Computed values

formula & space group & system & theory & remark & energy of formation [eV] \\
\hline
WMoSeTe$_{3}$ & P3m1 & neutral vacancy on the W sublattice (VW), 24-atom simulation cell, with respect to the elemental phases & LDA & doubtful: it includes the strain energy of another functional's geometry & 3.3 \\
BiSbSe$_{2}$Te & R3m & neutral antisite Te on the Bi sublattice (TeBi), 35-atom simulation cell, with respect to the elemental phases & LDA & doubtful: it includes the strain energy of another functional's geometry & 1.5 \\
TiGeO4 & P-421m & neutral O interstitial, 24-atom cell, from the pure elements & PBE & - & 2.0 \\
ordered Ge$_{2.5}$Si$_{0.5}$N$_{4}$ & I$\bar{4}$ & neutral O interstitial (O$_\text{i}$), 28-atom simulation cell, with respect to the elemental phases & MACE-MPA-0+D3(BJ) (machine-learned potential) & - & 1.2 \\
Ti$_{3}$C$_{2}$Si MAX phase & - & neutral vacancy on the C sublattice (VC), 48-atom simulation cell, with respect to the elemental phases & PBEsol & - & 2.3 \\
α-LiH$_{2}$N & I$\bar{4}$ & neutral H interstitial (H$_\text{i}$), 64-atom simulation cell, with respect to the elemental phases & PET-OMat-S+D3(BJ) (machine-learned potential) & - & 0.4 \\
tungsten tetraboride (WB$_{4}$) & Immm & neutral vacancy on the W sublattice (VW), (001) biaxial strain ε = +1.5%, 40-atom cell, W-rich limit & PBEsol & - & 4.9 \\
ordered Ti$_{0.75}$Zr$_{0.25}$O$_{2}$ & Pmm2 & neutral vacancy on the O sublattice (VO) (site 5 of 6), 48-atom simulation cell, with respect to the elemental phases & PBEsol & - & 5.6 \\
RhPt & R-3m & neutral Rh vacancy, 32-atom cell, Rh-rich & WC & doubtful: it includes the strain energy of another functional's geometry & 1.6 \\
Ti2NbN3 & I4/mmm & neutral Nb vacancy, 30-atom cell, from the pure elements & PBE & - & 0.9 \\
lithium chloride (LiCl) & Immm & neutral Cl interstitial (Cl$_\text{i}$), (110) biaxial strain ε = +1.5%, 54-atom cell, Cl-rich limit & SevenNet-0+D3(BJ) (machine-learned potential) & - & 2.2 \\
Li$_{2}$InAlS$_{4}$ & I$\bar{4}$ & neutral vacancy on the Li sublattice (VLi) (site 2 of 2), 32-atom simulation cell, with respect to the elemental phases & PBEsol & - & 3.9 \\
ThTe$_{2}$I$_{2}$ & C2/m & neutral vacancy on the Th sublattice (VTh), 30-atom simulation cell, with respect to the elemental phases & LDA & doubtful: it includes the strain energy of another functional's geometry & 6.1 \\
WGeSi & I4mm & neutral vacancy on the W sublattice (VW), 27-atom simulation cell, with respect to the elemental phases & PBEsol & - & 2.4 \\
ordered Hf$_{0.75}$Zr$_{0.25}$O$_{2}$ & I$\bar{4}$2m & neutral vacancy on the Hf sublattice (VHf) (site 1 of 2), 24-atom simulation cell, with respect to the elemental phases & SevenNet-0 (machine-learned potential) & - & 14.4 \\
Bi$_{2}$Te$_{2}$Se & R$\bar{3}$m & neutral vacancy on the Bi sublattice (VBi), 35-atom simulation cell, with respect to the elemental phases & LDA & doubtful: it includes the strain energy of another functional's geometry & 2.9 \\
SnSi$_{2}$Ge$_{3}$ & Imm2 & neutral antisite Si on the Sn sublattice (SiSn), 30-atom simulation cell, with respect to the elemental phases & PBEsol & doubtful: it includes the strain energy of another functional's geometry & 0.0 \\
Ba2PdO3 & Immm & neutral Pd vacancy, 30-atom cell, from the pure elements & MACE-MPA-0 (machine-learned potential) & - & 1.1 \\
LiIn & Pm$\bar{3}$m & neutral antisite In on the Li sublattice (InLi), 32-atom simulation cell, In-rich chemical potentials & LDA & - & 0.5 \\
Hf$_{3}$Ge$_{2}$ & P4/mbm & neutral vacancy on the Hf sublattice (VHf) (6-fold site), 30-atom simulation cell, Hf-rich chemical potentials & r2SCAN & - & 3.4 \\
Li$_{4}$RhH$_{4}$ & I4/m & neutral Li interstitial (Li$_\text{i}$), 36-atom simulation cell, with respect to the elemental phases & PET-OMat-S (machine-learned potential) & - & 1.7 \\
Zr$_{4}$MoC$_{5}$ & R$\bar{3}$m & neutral vacancy on the C sublattice (VC) (site 3 of 3), 30-atom simulation cell, with respect to the elemental phases & r2SCAN & doubtful: it includes the strain energy of another functional's geometry & -0.6 \\
GeSb$_{2}$S$_{2}$Te$_{2}$ & R3m & neutral vacancy on the Ge sublattice (VGe), 28-atom simulation cell, with respect to the elemental phases & vdW-DF & doubtful: it includes the strain energy of another functional's geometry & 1.1 \\
Ti$_{2}$CN & Pmm2 & neutral antisite C on the N sublattice (CN), 32-atom simulation cell, with respect to the elemental phases & PBE & - & 2.3 \\
wurtzite zinc oxide & P6$_{3}$mc & neutral vacancy on the O sublattice (VO), 36-atom simulation cell, O-rich chemical potentials & PBE & - & 3.7 \\
Li15Si4 & I-43d & neutral Si vacancy, 38-atom cell, Li-rich & PBE+D4 & doubtful: it includes the strain energy of another functional's geometry & 0.0 \\
NbMoAl$_{10}$ & P312 & neutral antisite Nb on the Al sublattice (NbAl) (site 1 of 5), 36-atom simulation cell, with respect to the elemental phases & rev-vdW-DF2 & doubtful: it includes the strain energy of another functional's geometry & 0.3 \\
Li2ZrF6 & P-31m & neutral Cu interstitial, 27-atom cell, from the pure elements & SevenNet-0+D3(BJ) (machine-learned potential) & - & 3.7 \\
NbWS$_{4}$ & P$\bar{6}$m2 & neutral vacancy on the W sublattice (VW), 24-atom simulation cell, with respect to the elemental phases & optB86b-vdW & doubtful: it includes the strain energy of another functional's geometry & 6.1 \\
Ba$_{3}$Au$_{2}$ & R$\bar{3}$ & neutral vacancy on the Ba sublattice (VBa) (4-fold site), 30-atom simulation cell, Ba-rich chemical potentials & PBEsol & - & 1.3 \\
NaPt$_{3}$B & P6/mmm & neutral vacancy on the B sublattice (VB), 30-atom simulation cell, with respect to the elemental phases & AM05 & doubtful: it includes the strain energy of another functional's geometry & 2.2 \\
Ti$_{4}$MoN$_{5}$ & C2/m & neutral vacancy on the N sublattice (VN) (next to 2 Mo and 4 Ti), 30-atom simulation cell, with respect to the elemental phases & MACE-MPA-0 (machine-learned potential) & - & 1.6 \\